crystal & system & method & remark & distance from the Ge solute to the nearest Cu atom [Å] & distance from the Ge solute to the nearest Al atom [Å] & Bader charge on the Ge solute atom [e] & Voronoi volume of the Ge solute [Å³] \\
\hline
Ge substituting for Al at the (101)[010] symmetric tilt grain boundary in θ-CuAl2 & most stable site, one solute atom per 0.92 nm² & r2SCAN & a lower structure of the clean boundary exists & 2.53 & 2.55 & -0.70 & 16.0 \\